- tetragonal IrO2 (P4_2/mnm, No. 136), Ru dissolved, rich limits set by the pure elements or spontaneous vacancies, ignoring other compounds: RPBE on r²SCAN geometries (remark: the same calculation in r2SCAN missed its lab check; this route is in doubt) equilibrium activation energy of diffusion by Ir vacancies, from its most stable site (Ir-rich) 6.09 eV, equilibrium activation energy of diffusion by Ir vacancies, from its most stable site (O-rich) 4.27 eV